Computed values

* cubic intermetallic Ti6Rh7Al16 (space group Fm-3m): SCAN density of states within about 0.4 eV of the Fermi level 0.543 states/eV per atom
* Ti3TaAl2C2 (space group P3m1), Hf substituting for Ti (site 2 of 3), 1 in 12: DFT-HSE06 density of states within about 0.4 eV of the Fermi level 0.266 states/eV per atom
* trigonal PbPtAsO6 (space group P312), neutral As interstitial, 27 atoms/cell: HSEsol density of states within about 0.4 eV of the Fermi level 0.000 states/eV per atom
* trigonal intermetallic CaPdIn (space group P31m), neutral H interstitial, 27 atoms/cell: DFT-r2SCAN density of states within about 0.4 eV of the Fermi level 0.482 states/eV per atom
* orthorhombic BaMgCuSe3 (barium magnesium copper selenide) (space group Cmcm): DFT-HSE06 density of states within about 0.4 eV of the Fermi level 0.491 states/eV per atom
* Ca2Cu3ZnGe4 (space group P-4m2): HSEsol density of states within about 0.4 eV of the Fermi level 0.270 states/eV per atom
* monoclinic NiPdRu2SiGe3 (space group Cm): DFT-PBEsol density of states within about 0.4 eV of the Fermi level 0.377 states/eV per atom, energy of mixing from Ru2PdNiGe4 and Ru2PdNiSi4 in the Pm structure 5.901 meV/atom
* Ba7Ca (space group Fm-3m), neutral Ba-on-Ca antisite, 32-atom cell: DFT-r2SCAN density of states within about 0.4 eV of the Fermi level 1.685 states/eV per atom